We ran PBEsol on WMo (Cmme) (-0.8% biaxial strain in the (001) plane) (remark: doubtful) and found that its energy relative to the unstrained cell is 3.110 meV/atom.

We ran PBEsol on ordered Si0.5Ge0.5 (Imm2) and found that its bulk modulus is 81 GPa.

We ran LDA on the niobium tungsten silicide NbWSi2 (Pmmm) (at 3 gigapascals) and found that its density of states within about 0.2 eV of the Fermi level is 0.532 states/eV per atom and its mean Fermi velocity is 6.656 10⁵ m/s.

When LaPt3B (P6/mmm) (-1.6% biaxial strain in the (0001) plane) is calculated with r2SCAN (remark: doubtful), the energy relative to the unstrained cell is 10.07 meV/atom.

When rhodochrosite (MnCO3) ((10-10)-plane biaxial strain: -1.5%) is calculated with r2SCAN, the net moment is 0.0 μB/atom.

We ran revTPSS on the lead mercury zinc sulfide PbHg2Zn2S5 (Imm2) and found that its volume is 24 Å³/atom.

We ran PBEsol on the calcium niobium oxide CaNb2O6 (P42/mnm) ((001)-plane biaxial strain: -2.4%) and found that its theoretical smallest direct gap is 2.308 eV.

When Hf3Ni4 intermetallic (R-3) is calculated with r2SCAN, the density of states within about 0.4 eV of the Fermi level is 0.596 states/eV per atom.

We ran WC on Na2Zn2CSe (P4mm) (uniaxial [110] strain of +3%, laterally clamped) and found that its theoretical band gap is 0.4 eV.

We ran PBEsol on the niobium carbide Nb2C (P-3m1) ((0001)-plane biaxial strain: +0.8%) and found that its volume is 14 Å³/atom.

We ran PBE+D3(BJ) on WNbS2Se2 (P3m1) and found that its density is 7.175 g/cm³, its mean distance to the nearest neighbour is 2.478 Å, its lattice constant a is 3.286 Å, its lattice constant c is 12.34 Å and its mean distance from the Nb site to its 6 nearest neighbours is 2.514 Å.

When ordered MoS1.5Te0.5 (P3m1) (uniaxial [0001] strain of +1.5%) is calculated with PBE+D3(BJ), the lattice constant a is 3.228 Å, the lattice constant c is 12.64 Å, the density is 6.049 g/cm³, the mean distance to the nearest neighbour is 2.459 Å, the shortest distance from S to its first shell of neighbours is 2.398 Å and the longest distance from S to its first shell of neighbours is 2.421 Å.